BaCu4As2 (space group Cmmm), +2.4% biaxial strain in the (100) plane, other dimensions held / DFT-PBEsol / DOS near EF (about ±0.2 eV): 0.385 states/eV per atom / ⟨σ∥⟩ (tension positive): 3.628 GPa
orthorhombic Ba2GaSi3 (space group Pmm2) / DFT-r2SCAN / DOS near EF (about ±0.2 eV): 0.435 states/eV per atom / Drude plasma energy ħω_p averaged over directions: 3.700 eV / orientationally averaged ρλ figure of merit: 21.23 10⁻¹⁶ Ω m²
Ti5MoCo4 (space group P4/mmm), +0.75% biaxial strain in the (110) plane / DFT (LDA) / DOS near EF (about ±0.2 eV): 1.059 states/eV per atom
CrPt4 (space group I4/m) / MS0 (remark: not the ground state) / DOS near EF (about ±0.2 eV): 1.245 states/eV per atom / spin polarization P close to the Fermi level: 20.80 % / max. atomic spin moment ms: 2.843 Bohr magnetons
BaCaPbBi (space group Pmmm) / DFT-HSE06 / DOS near EF (about ±0.2 eV): 0.428 states/eV per atom / avg. Fermi velocity vF: 8.569 10⁵ m/s
orthorhombic ScNiC2 (space group Amm2) / TM / DOS near EF (about ±0.2 eV): 0.360 states/eV per atom / avg. Fermi velocity vF: 3.064 10⁵ m/s
cubic Rb2RuBr6 (space group Fm-3m) / PBEsol+SOC / DOS near EF (about ±0.2 eV): 0.603 states/eV per atom / max. atomic spin moment ms: 1.356 Bohr magnetons / maximum absolute local orbital moment: 0.259 Bohr magnetons
V3WAl2C2 (space group P3m1) / DFT (LDA) / DOS near EF (about ±0.2 eV): 0.549 states/eV per atom
tetragonal Ta2V5 (space group I4/mmm) / r2SCAN+D3(BJ)-ATM / DOS near EF (about ±0.2 eV): 1.460 states/eV per atom
Rb2HgF5 (space group P4/mmm) / DFT-r2SCAN / DOS near EF (about ±0.2 eV): 0.684 states/eV per atom
δ-Al3Ni2 / HISS / DOS near EF (about ±0.2 eV): 0.194 states/eV per atom
MgAuIn (space group F-43m) / MS0 / DOS near EF (about ±0.2 eV): 0.378 states/eV per atom / avg. Fermi velocity vF: 11.11 10⁵ m/s
Pd2AuAgSn (space group P3m1), on the lattice of Pd2AuInSn / DFT-PBEsol / DOS near EF (about ±0.2 eV): 0.453 states/eV per atom / Drude plasma energy ħω_p averaged over directions: 6.055 eV / ab-plane unscreened plasma frequency: 6.466 eV / ωp ∥ c: 5.136 eV / orientationally averaged ρλ figure of merit: 11.14 10⁻¹⁶ Ω m² / product of resistivity and electron mean free path in the ab plane: 10.08 10⁻¹⁶ Ω m²
Y4CS2 (space group Cmmm) / DFT-HSE06 / DOS near EF (about ±0.2 eV): 0.373 states/eV per atom
tetragonal SrCoRuGe2 (space group I-4m2) / GAM / DOS near EF (about ±0.2 eV): 0.516 states/eV per atom
trigonal RbLiHgF6 (space group P312) / DFT-r2SCAN / DOS near EF (about ±0.2 eV): 1.110 states/eV per atom
tetragonal Ni2AuCu3 (space group P4/mmm) / DFT-PBEsol / DOS near EF (about ±0.2 eV): 0.690 states/eV per atom
rhombohedral ZrNb4 (space group R-3m) / BLYP / DOS near EF (about ±0.2 eV): 1.650 states/eV per atom
cubic Li2AgIn (space group F-43m) / AM05 / DOS near EF (about ±0.2 eV): 0.319 states/eV per atom / avg. Fermi velocity vF: 10.45 10⁵ m/s / Drude plasma energy ħω_p averaged over directions: 7.417 eV / orientationally averaged ρλ figure of merit: 9.716 10⁻¹⁶ Ω m²
hexagonal SrAgP (space group P-6m2) / LDA+SOC / DOS near EF (about ±0.2 eV): 0.188 states/eV per atom / avg. Fermi velocity vF: 3.508 10⁵ m/s
orthorhombic Mo3Ag (space group Cmmm) / vdW-DF-cx / DOS near EF (about ±0.2 eV): 0.652 states/eV per atom / avg. Fermi velocity vF: 5.952 10⁵ m/s
tetragonal TaPd (space group P4/nmm) / DFT-r2SCAN / DOS near EF (about ±0.2 eV): 0.507 states/eV per atom / avg. Fermi velocity vF: 5.090 10⁵ m/s / G_Hill: 72.29 GPa / VRH Young's modulus: 195.6 GPa / second-order elastic constant C11: 272.4 GPa / second-order elastic constant C12: 229.3 GPa
tetragonal AuInSn (space group P4/nmm) / DFT-HSE06 / DOS near EF (about ±0.2 eV): 0.340 states/eV per atom
orthorhombic TiRh5 (space group Cmmm), pressurized to 15 GPa / optB88-vdW / DOS near EF (about ±0.2 eV): 1.031 states/eV per atom
rhombohedral Mo2Ru4AgAl (space group R-3m), -2.4% uniaxial strain parallel to [0001] / LAK / DOS near EF (about ±0.2 eV): 0.275 states/eV per atom
hexagonal ScZrN (space group P-6m2), (11-20) plane strained biaxially by -1.5% / HSEsol / DOS near EF (about ±0.2 eV): 0.214 states/eV per atom / strain energy: 6.668 meV/atom / ⟨σ∥⟩ (tension positive): -4.734 GPa
orthorhombic Mo2CuRh (space group Pmm2) / DFT-PBEsol / DOS near EF (about ±0.2 eV): 0.723 states/eV per atom / avg. Fermi velocity vF: 3.890 10⁵ m/s / G_Hill: 92.51 GPa / VRH Young's modulus: 248.4 GPa / Drude plasma energy ħω_p averaged over directions: 5.269 eV / orientationally averaged ρλ figure of merit: 8.534 10⁻¹⁶ Ω m²
trigonal BaCaLi2Zn2 (space group P-3m1) / DFT-PBEsol / DOS near EF (about ±0.2 eV): 0.809 states/eV per atom / G_Hill: 8.56 GPa / VRH Young's modulus: 22.66 GPa / second-order elastic constant C11: 39.80 GPa / second-order elastic constant C12: 22.13 GPa / second-order elastic constant C13: 12.84 GPa
rhombohedral CoNi2Al (space group R-3m) / DFT-r2SCAN / DOS near EF (about ±0.2 eV): 0.825 states/eV per atom / avg. Fermi velocity vF: 3.225 10⁵ m/s / spin polarization P close to the Fermi level: -59.61 % / max. atomic spin moment ms: 2.007 Bohr magnetons
ZrAl2Mn3 (space group P4/mmm) / r2SCAN+rVV10 / DOS near EF (about ±0.2 eV): 0.610 states/eV per atom / spin polarization P close to the Fermi level: -31.28 % / max. atomic spin moment ms: 3.570 Bohr magnetons
NbPt3 (space group P4/mmm), on the lattice of MoPt3 / DFT-HSE06 / DOS near EF (about ±0.2 eV): 0.511 states/eV per atom / avg. Fermi velocity vF: 8.225 10⁵ m/s
tetragonal In3Zn2Sn (space group P4/mmm), fixed Mg3Zn2Sn cell / DFT-r2SCAN / DOS near EF (about ±0.2 eV): 0.388 states/eV per atom